RPBE gives the (0001) 2H-tantalum(IV) selenide surface (slab: large) an adsorption energy of OOH by RPBE of 4.68 eV.